Simulation summary

- 4H-SiC [P6_3mc, hexagonal], Si antisite on the C site neighboring a substitutional Cl impurity at the C site, 4H polytype, charge +2, spin 1/2, on the hexagonal site of C and the quasi-cubic site of C, about Cs symmetry, nucleus: Cl with 4 Si at 2.23 to 2.54 Å, part of the defect, 2.54 Å from the atom with the most spin: r2SCAN on HSE06 geometries ³⁵Cl quadrupole coupling constant 9.52 MHz, Voronoi spin population of the atom 0.019 electrons